Computed values

With PET-MAD-S 1.6 (machine-learned potential), we obtain for BeCu2SiSe2S2 (Amm2) (1 + 1 superlattice) an incompressibility of 74 GPa.

Calculations on ordered Hf0.25Zr0.25Ti0.5Te2 (P2_1/m) (2 + 2 superlattice) with OFR2 (remark: doubtful: it includes the strain energy of another functional's geometry) yield a ΔE_f of -0.86 eV per atom.

Calculations on Rh5Pb (Cmmm) with DFT (PBEsol) yield a mean atomic volume of 14.9 A^3/atom.

Calculations on a sheet of ordered GeSe0.5Te0.5 (two layers, turned 180°, Se over a deeper Ge) with rev-vdW-DF2 yield a calculated E_gap of 0.00 eV.

Calculations on MgZrCo2Ni2 (P-4m2) (2 + 2 superlattice) with HLE17 yield a total magnetic moment per atom of 0.36 Bohr magnetons per atom.

Calculations on AgGaSe2 (P-4m2) with DFT (PBEsol) yield a second-order elastic constant C44 of 24.38 GPa, a Poisson's ratio (Voigt–Reuss–Hill average) of 0.362, a v_L (polycrystal) of 3.840 km s⁻¹, a speed of sound (shear waves, polycrystal) of 1.786 km s⁻¹ and a θ_D from the mean sound velocity of 206.7 K. Experiment gives AgGaSe2 (chalcopyrite, I-42d) a Debye temperature of 156 K.

With DFT (PBEsol), we obtain for TiPdAu (Cmme) (2 + 2 superlattice) a volumetric mass density of 12.32 g/cm3, a mean nearest-neighbor separation of 2.662 Å, a cell length a of 4.726 Å, a unit cell dimension b of 8.483 Å, a c-axis length of 9.444 Å and an avg. distance from Au to its 10 NNs of 2.797 Å.

Calculations on Sc3CuPt (P2/m) (1 + 1 superlattice) with r²SCAN+SOC yield an electronic density of states near the Fermi level (within about 0.4 eV) of 0.735 states/eV per atom.